Na2TlInI6 (space group R3, no. 146) by r2SCAN+rVV10 => ⟨q_Bader⟩(Na) 0.87 e, ⟨q_Bader⟩(Tl) 0.59 e, ⟨q_Bader⟩(In) 1.25 e, ⟨q_Bader⟩(I) -0.59 e
Ba3GaGe3 (space group Imm2, no. 44) by DFT-r2SCAN => ⟨q_Bader⟩(Ba) 1.15 e, ⟨q_Bader⟩(Ga) -0.32 e, ⟨q_Bader⟩(Ge) -1.04 e
La2IrPdCu (space group P4/nmm, no. 129) by DFT-r2SCAN => ⟨q_Bader⟩(La) 1.44 e, ⟨q_Bader⟩(Ir) -1.65 e, ⟨q_Bader⟩(Pd) -1.12 e, ⟨q_Bader⟩(Cu) -0.12 e
Hf5Co4In (space group P4/mmm) by DFT-r2SCAN => ⟨q_Bader⟩(Hf) 1.26 e, ⟨q_Bader⟩(Co) -1.36 e, ⟨q_Bader⟩(In) -0.85 e
La2MoC2 (space group P42/mnm, no. 136) by DFT-r2SCAN => ⟨q_Bader⟩(La) 1.24 e, ⟨q_Bader⟩(Mo) 0.85 e, ⟨q_Bader⟩(C) -1.66 e
Ti2IrPd2PtAl2 (space group P-4m2, no. 115) by DFT-r2SCAN => ⟨q_Bader⟩(Ti) 1.57 e, ⟨q_Bader⟩(Ir) -2.37 e, ⟨q_Bader⟩(Pd) -1.14 e, ⟨q_Bader⟩(Pt) -2.19 e, ⟨q_Bader⟩(Al) 1.85 e
Y2RhPt (space group P4/mmm, no. 123) by DFT-r2SCAN => ⟨q_Bader⟩(Y) 1.68 e, ⟨q_Bader⟩(Rh) -1.63 e, ⟨q_Bader⟩(Pt) -1.74 e
La4Co2Sn5 (space group C2/m, no. 12) by DFT-r2SCAN => ⟨q_Bader⟩(La) 1.36 e, ⟨q_Bader⟩(Co) -0.40 e, ⟨q_Bader⟩(Sn) -0.93 e